C30H28Cu2N6O12 (P-1) / r²SCAN+rVV10 / Néel temperature: 1.6 K / mean-field ordering temperature: 5.5 K / Curie–Weiss temperature: -5.8 K / spin-wave bandwidth: 2.5 meV / maximum magnon velocity v_max: 1.5 km s⁻¹ / minimum spin-wave velocity: 0.44 km s⁻¹
BiCr2GaS6 (P21/m, monoclinic) / DFT (r2SCAN) / Néel temperature: 98 K / mean-field ordering temperature: 199 K / Curie–Weiss temperature: 166 K / spin-wave bandwidth: 59 meV / maximum magnon velocity v_max: 2.1 km s⁻¹ / minimum spin-wave velocity: 0.90 km s⁻¹